Calculated properties

compound	case	functional	remark	result
formation of Co(CH<sub>3</sub>C(O)CHC(CH<sub>2</sub>)O)(acac)* and OH* from Co(acac)2* and O* on Co(0001)	acac: acetylacetonate	harmonic transition-state theory on rev-vdW-DF2	this method missed its lab check on barriers; the barrier may be too low, as DFT didn't follow the whole path	log10 of the site-normalized forward rate constant in s⁻¹ at unit coverages, 200 °C 5.3; log10 of the site-normalized forward rate constant in s⁻¹ at unit coverages, 300 °C 6.5; log10 of the site-normalized forward rate constant in s⁻¹ at unit coverages, 400 °C 7.4; 300 °C reverse rate constant per site at unit coverages, log10(k/s⁻¹) 5.8
MoOF<sub>4</sub>* + Al* → MoOF<sub>3</sub>* + AlF* step on the (110) surface of Mo	-	harmonic transition-state theory on rev-vdW-DF2	this method missed its lab check on barriers	log10 of the site-normalized forward rate constant in s⁻¹ at unit coverages, 200 °C 10.9; log10 of the site-normalized forward rate constant in s⁻¹ at unit coverages, 300 °C 11.2; log10 of the site-normalized forward rate constant in s⁻¹ at unit coverages, 400 °C 11.5; 300 °C reverse rate constant per site at unit coverages, log10(k/s⁻¹) -1.0
reaction Si(CH3)3(OC(CF3)(CHC(CF3)(O)))* → hfac* + Si(CH3)3* on Cu(111)	hfac: hexafluoroacetylacetonate	harmonic transition-state theory on rev-vdW-DF2	this method missed its lab check on barriers	log10(k<sub>f</sub>/s⁻¹) at 200 °C -1.9; log10(k<sub>f</sub>/s⁻¹) at 300 °C 0.7; log10(k<sub>f</sub>/s⁻¹) at 400 °C 2.5; 300 °C reverse rate constant per site at unit coverages, log10(k/s⁻¹) 3.0; log10 of the reactive sticking coefficient at 300 °C -12.1
reaction AlH3(N(CH3)3)* → AlH2(N(CH3)3)* + H* on Al/Sc-terminated Al3Sc(111) precovered with 10.3 Sc per nm²	1.16 nm² cell	harmonic transition-state theory on optB88-vdW//rev-vdW-DF2	the same calculation in rev-vdW-DF2 missed its lab check on clean surfaces' barriers; it may split as it lands; the saddle has no imaginary mode on a rigid slab; may be too fast, as any rise to the separated fragments isn't counted	log10(k<sub>f</sub>/s⁻¹) at 200 °C 12.1; log10(k<sub>f</sub>/s⁻¹) at 300 °C 12.3; log10(k<sub>f</sub>/s⁻¹) at 400 °C 12.4
elementary step Al(C<sub>2</sub>H<sub>5</sub>)F* + * → Al(C<sub>2</sub>H<sub>5</sub>)* + F* on Al<sub>3</sub>Ti(110) with Al termination	-	harmonic transition-state theory on r2SCAN+rVV10//rev-vdW-DF2	the same calculation in rev-vdW-DF2 missed its lab check on barriers	log10(k<sub>f</sub>/s⁻¹) at 200 °C 6.6; log10(k<sub>f</sub>/s⁻¹) at 300 °C 7.8; log10(k<sub>f</sub>/s⁻¹) at 400 °C 8.6; 300 °C reverse rate constant per site at unit coverages, log10(k/s⁻¹) 11.3
the reaction CHCHO* → C2H2* + O* on Ru(10-11)	-	harmonic transition-state theory on optB88-vdW//rev-vdW-DF2	the same calculation in rev-vdW-DF2 missed its lab check on barriers	log10(k<sub>f</sub>/s⁻¹) at 200 °C 7.3; log10(k<sub>f</sub>/s⁻¹) at 300 °C 8.3; log10(k<sub>f</sub>/s⁻¹) at 400 °C 9.1; 300 °C reverse rate constant per site at unit coverages, log10(k/s⁻¹) -0.3
the reaction SiF* → F* + Si* on Ir(211)	-	harmonic transition-state theory on rev-vdW-DF2	this method missed its lab check on barriers	log10(k<sub>f</sub>/s⁻¹) at 200 °C -7.1; log10(k<sub>f</sub>/s⁻¹) at 300 °C -3.6; log10(k<sub>f</sub>/s⁻¹) at 400 °C -1.1; 300 °C reverse rate constant per site at unit coverages, log10(k/s⁻¹) 6.7
surface reaction IrCl(CO)<sub>3</sub>(ads) + SiH<sub>3</sub>(ads) → Ir(CO)<sub>3</sub>(ads) + SiH<sub>3</sub>Cl(ads) on Si-terminated IrSi(011) (lattice parameters b < a < c)	-	harmonic transition-state theory on r2SCAN+rVV10//rev-vdW-DF2	the same calculation in rev-vdW-DF2 missed its lab check on barriers; only an estimate, as no saddle converged; further bonds break past the saddle	log10 of the site-normalized forward rate constant in s⁻¹ at unit coverages, 200 °C 1.4; log10 of the site-normalized forward rate constant in s⁻¹ at unit coverages, 300 °C 3.3; log10 of the site-normalized forward rate constant in s⁻¹ at unit coverages, 400 °C 4.7; 300 °C reverse rate constant per site at unit coverages, log10(k/s⁻¹) 11.0
reaction Ni(Cp)* → Ni* + (Cp)* on Al/Ni-terminated NiAl(110)	-	harmonic transition-state theory on RPBE//rev-vdW-DF2	-	log10(k<sub>f</sub>/s⁻¹) at 200 °C -8.8; log10(k<sub>f</sub>/s⁻¹) at 300 °C -5.1; log10(k<sub>f</sub>/s⁻¹) at 400 °C -2.4; 300 °C reverse rate constant per site at unit coverages, log10(k/s⁻¹) 10.8
reaction Rh(CH3NC(CH2)NCH3)(CO)2* → Rh(CO)2* + CH3NC(CH2)NCH3* on Si-terminated MnP-type RhSi(011) (axes b < a < c)	-	harmonic transition-state theory on RPBE//rev-vdW-DF2	-	log10(k<sub>f</sub>/s⁻¹) at 200 °C 12.1; log10(k<sub>f</sub>/s⁻¹) at 300 °C 12.3; log10(k<sub>f</sub>/s⁻¹) at 400 °C 12.4; 300 °C reverse rate constant per site at unit coverages, log10(k/s⁻¹) 8.1
loss of one H atom from adsorbed Mo(OH) to the surface, forming MoO* and H*, on Si-terminated MoSi<sub>2</sub>(112) in the tetragonal phase	-	harmonic transition-state theory on rev-vdW-DF2	this method missed its lab check on barriers	log10(k<sub>f</sub>/s⁻¹) at 200 °C -0.4; log10(k<sub>f</sub>/s⁻¹) at 300 °C 1.8; log10(k<sub>f</sub>/s⁻¹) at 400 °C 3.4; 300 °C reverse rate constant per site at unit coverages, log10(k/s⁻¹) -0.6
reaction AlCpCl2* → AlCpCl* + Cl* on Al-terminated γ-TiAl(110)	-	harmonic transition-state theory on r2SCAN+rVV10//rev-vdW-DF2	the same calculation in rev-vdW-DF2 missed its lab check on barriers; the slab's lower magnetic state isn't used	log10(k<sub>f</sub>/s⁻¹) at 200 °C 11.0; log10(k<sub>f</sub>/s⁻¹) at 300 °C 11.3; log10(k<sub>f</sub>/s⁻¹) at 400 °C 11.6; 300 °C reverse rate constant per site at unit coverages, log10(k/s⁻¹) 12.4; log10 of the reactive sticking coefficient at 300 °C 0.0